First-principles data

compound & space group & system & functional & result \\
\hline
KY$_{4}$Bi$_{2}$Te$_{3}$ & R-3m, rhombohedral & spin-orbit: if heavy & the bands' velocities (r2SCAN, with PBEsol's spin-orbit correction) & plasma energy in r2SCAN, with any correction for spin-orbit coupling 2.16 eV \\
lanthanum tantalate & P2$_{1}$/c, monoclinic & - & r2SCAN & shear modulus 66 GPa; Young's modulus 172 GPa \\
Cu$_{4}$ZnGa$_{4}$Al$_{3}$ & P-43m, cubic & - & r2SCAN & net moment 0.00 μB/atom \\
Al$_{4}$ZrCN$_{4}$ & R3m, rhombohedral & - & DD-RSH-CAM with spin-orbit coupling & computed excess of the least direct gap over the band gap by DD-RSH-CAM 1.35 eV \\
Sr3W2O9 & C2/c & - & a photodiode's simulation (drift-diffusion, with HSE06's gap and AMSET on r2SCAN's bands) & photodiode bandwidth 0.51 GHz; bandwidth-efficiency product 0.51 GHz; saturation current density 160.3 A/cm²; quantum efficiency at 248 nm 100 % \\
BaTiSi$_{2}$O$_{7}$ & P4bm, tetragonal & - & HSE06 & computed band gap 5.25 eV \\
Sr2La & P4/nmm & - & r2SCAN & density 3.48 g/cm³; cohesive energy 2.46 eV/atom; states at Fermi level 1.16 per eV per atom \\
SnTc$_{2}$O$_{8}$ & P-3, trigonal & - & vdW-DF3-opt2 & net moment 0.00 μB/atom \\
Ag$_{2}$CuAsSe$_{4}$ & I-4, tetragonal & (312) face & r2SCAN+rVV10 & surface energy 0.46 J/m2 \\
NaGaSnP$_{2}$ & P6$_{3}$mc, hexagonal & - & HSE06 & energy of formation -0.40 eV/atom \\
Ga$_{2}$Ge$_{2}$S$_{7}$ & Imm2, orthorhombic & - & r2SCAN+rVV10 & density 3.52 g/cm³; energy above competing phases 19 meV/atom; cohesive energy 3.82 eV/atom \\
Be$_{4}$MoO$_{7}$ & F-43m, cubic & - & at 0 K, r2SCAN & largest clamped Pockels coefficient r 1.97 pm/V; clamped n³r in the best direction 18.9 pm/V; largest clamped n³r over the permittivity along the field 1.07 pm/V \\